Simulation summary

a shorted capacitor of polar (Pca21) Hf0.5Zr0.5O2 (001) between Ti-ended TiN(111) electrodes, 8 cation planes thick, ordered alloy, rock-salt TiN strained to fit the film, abrupt single-domain model, polarization counted from cubic fluorite, with Ti in place of all the outermost cations at its top interface, polarized toward the top interface
functional: TASK on r2SCAN+rVV10 geometries
remark: not checked against measurements; sensitive to spin; electrons in the film probably pin an interface's barrier; the film became distorted at an interface; the reference film became distorted at an interface
change in electron barrier height at the top interface relative to the stoichiometric interface: 0.19 eV